Computed values

[PBEsol] TiNiSi2 (space group P4/nmm) (remark: without LO-TO splitting): top optical phonon = 395 cm⁻¹